Simulation summary

## SiF(CH3)3* → Si(CH3)3* + F* on Ir(111)
harmonic transition-state theory on rev-vdW-DF2 results
remark: this method missed its lab check on barriers
log10 of the forward rate constant in s⁻¹ (200 °C): -0.6
log10 of the forward rate constant in s⁻¹ (300 °C): 1.6
log10 of the forward rate constant in s⁻¹ (400 °C): 3.1
log10 of the backward rate constant in s⁻¹ (300 °C, per site at unit coverages): 8.6
log10 of the reaction probability per collision from the gas (300 °C): -10.2

## CHCHCHCHC(ads) → CHCHCHC(ads) + CH(ads) on Ru(0001)
harmonic transition-state theory on r2SCAN+rVV10//rev-vdW-DF2 results
remark: the same calculation in rev-vdW-DF2 missed its lab check on barriers
log10 of the forward rate constant in s⁻¹ (200 °C): 0.5
log10 of the forward rate constant in s⁻¹ (300 °C): 2.7
log10 of the forward rate constant in s⁻¹ (400 °C): 4.3
log10 of the backward rate constant in s⁻¹ (300 °C, per site at unit coverages): 0.1

## AlHCl2(ads) → AlCl2(ads) + H(ads) on NiAl(110) with mixed Al/Ni termination
harmonic transition-state theory on optB88-vdW//rev-vdW-DF2 results
remark: the same calculation in rev-vdW-DF2 missed its lab check on barriers
log10 of the forward rate constant in s⁻¹ (200 °C): 12.8
log10 of the forward rate constant in s⁻¹ (300 °C): 12.9
log10 of the forward rate constant in s⁻¹ (400 °C): 12.9
log10 of the backward rate constant in s⁻¹ (300 °C, per site at unit coverages): 11.7
log10 of the reaction probability per collision from the gas (300 °C): 0.0

## reaction MoF5* + Al* → MoF4* + AlF* on the Mo(110) surface
harmonic transition-state theory on RPBE//rev-vdW-DF2 results
remark: only an estimate, as no saddle converged
log10 of the forward rate constant in s⁻¹ (200 °C, per site at unit coverages): 7.1
log10 of the forward rate constant in s⁻¹ (300 °C, per site at unit coverages): 8.0
log10 of the forward rate constant in s⁻¹ (400 °C, per site at unit coverages): 8.7
log10 of the backward rate constant in s⁻¹ (300 °C, per site at unit coverages): -4.9